| Formula | Space group | Case | Functional | Remark | Result |
|---|---|---|---|---|---|
| BAs (F-43m) with 3.12% of the B atoms replaced by Ge (1.1×10²¹ cm⁻³) | - | neutral dopants on a regular lattice, r2SCAN cell of the dopant-free crystal, SOC off | DFT-r2SCAN | not checked against measurements | dopant scattering potential for electrons (rms matrix element times cell volume, between states 0.66 Å⁻¹ apart and 0.01 eV from the band edge) 11 eV Å³ |
| low-density amorphous InGaZnO4 (4.75 g/cm³) | - | hydroxyl's O at interstitial H (charge +1) | LAK with a full core hole on r2SCAN geometries | such values missed their lab check; a learned potential made the glass; some sites aren't minima in HSE06; some sites include a lasting rearrangement of the glass | shift of the centroid of the O K-edge absorption (relative to the same atom without the defect, mean over 33 sites) 0.90 eV; shift of the centroid of the O K-edge absorption (relative to the same atom without the defect, lowest of 33 sites) 0.49 eV; shift of the centroid of the O K-edge absorption (relative to the same atom without the defect, highest of 33 sites) 1.36 eV; scatter (1σ) of the shift of the centroid of the O K-edge absorption (over 33 sites) 0.22 eV; shift of the centroid of the O K-edge absorption (relative to the same atom without the defect, mean over the 4 sites where it's bonded to 1 Ga and 1 Zn) 0.86 eV; shift of the centroid of the O K-edge absorption (relative to the same atom without the defect, mean over the 4 sites where it's bonded to 2 In) 0.92 eV |
| cubic scandium oxide | - | magnesium–hydrogen defect pair (Mg(Sc)–H(i)), most favourable atomic arrangement for each defect charge | DFT-r2SCAN | the pair may not be bound; its two charges lie on unlike sites or axes; not checked against measurements | transition level above valence band (0/-2) 3.32 eV; pressure coefficient of the transition level's height above the valence band (0/-2) 10 meV/GPa; pressure coefficient of the transition level's depth below the conduction band (0/-2) -1 meV/GPa |
| diamond cubic Si | Fd-3m | Cd on Si's site, net spin 1 μB at charge -1 and 0 μB at charge -2 | HISS + one-dimensional multiphonon theory with HSE06 coupling | such values missed their lab check badly, and real capture can be far faster | direct multiphonon capture cross-section at 300 K (electron capture at charge -1) 1.2e-18 cm² |
| adsorbed CH3 on Mo(321) with preadsorbed CH2CHCH2 at 2.7 per nm² | - | cell cross-section 1.11 nm^2 | r2SCAN+rVV10//rev-vdW-DF2 | the same calculation in rev-vdW-DF2 missed its lab check on clean surfaces | adsorption energy (negative if bound) -2.42 eV; change in adsorption energy from the clean surface (positive if weaker) 0.40 eV |
| gas-phase ligand-exchange reaction SiHCl2CH3 + Al(CH3)3 → SiCl2(CH3)2 + AlH(CH3)2 | - | - | transition-state theory with Eckart tunneling on r2SCAN-D4//ωB97X-D3(BJ) | not checked against measurements | log10 of the rate constant in cm³ molecule⁻¹ s⁻¹ (100 °C, high-pressure limit) -26.4; log10 of the rate constant in cm³ molecule⁻¹ s⁻¹ (200 °C, high-pressure limit) -24.2; log10 of the rate constant in cm³ molecule⁻¹ s⁻¹ (300 °C, high-pressure limit) -22.7; log10 of the rate constant in cm³ molecule⁻¹ s⁻¹ (400 °C, high-pressure limit) -21.6 |
| ScAl7N8 | Cm | Au on Sc's site, an ordered alloy | r2SCAN with HSE06 band edges | such peaks were too low in GaN | emission peak if radiative (electron capture at charge 0) 2.40 eV |
| bare monoclinic HfO2(001) | - | surface Hf atom (bonded to 5 O, and to 2 F of the adsorbate; 0.8 Å below the adsorbate-free surface's top heavy atom) beside intact adsorbed WF6, coverage 0.95 per nm² | r2SCAN on r2SCAN+rVV10 geometries | the surface is metastable, as it has a lower form; at best metastable, as a reacted form is lower; a bond of the surface opens | Bader charge of Hf (ground state) 2.61 e; Bader charge of Hf (with the core hole, counting its charge) 2.78 e |
| glassy HfAl2O5 | - | reaction Hf-O + NH3 → Hf-NH2 + H-O of one molecule with one Hf-O bond, r(Hf–O) = 1.95 Å, θ(Hf–O–Al) = 161°, one bond selected for low E_TS, attacked Hf CN = 6 (O), leaving O CN = 1 (Al) + 1 (Hf) | PBE0-D3(BJ) on r2SCAN+rVV10 geometries | a learned potential made the glass; the attacked bond doesn't fully break | calculated gap of the cell at Γ (at the transition state) 6.39 eV; calculated gap of the cell at Γ (in the product) 6.47 eV |
| cubic yttrium oxide | - | aluminum–germanium defect pair (Al(Y)–Ge(Y)), charge +1, on the Y site with 6 O at 2.28 Å and the Y site with 6 O at 2.25 to 2.33 Å, atom: Al with 5 O at 1.84 to 2.05 Å, part of the defect | HSE06 ΔSCF on r2SCAN geometries | such values missed their lab check, which had only other elements | core-level Al 2p binding-energy shift (relative to Al on Y's site at charge 0) 0.20 eV |
| Ho-doped polar orthorhombic Hf0.5Zr0.5O2 (Pca2₁) with Ho on 12.5% of cation sites and charge-compensating vacancies on 3.12% of O sites | - | fully relaxed, single Hf14Zr14Ho4O62 SQS | DFT-HSE06 | - | mean static permittivity (at fixed strain) 24.0; static permittivity along the long axis a (at fixed strain) 20.1; static permittivity along b (at fixed strain) 23.9; static permittivity along the polar axis c (at fixed strain) 28.1 |
| initial complex of PtF6 with BCl3 on the gas-phase ligand-exchange pathway to PtClF5 + BCl2F | - | in the S = 1 spin state | r2SCAN-D4//ωB97X-D3(BJ) | not checked against measurements; strong spin-orbit coupling is left out | enthalpy at 298 K relative to the separated reactants -54.2 kJ/mol |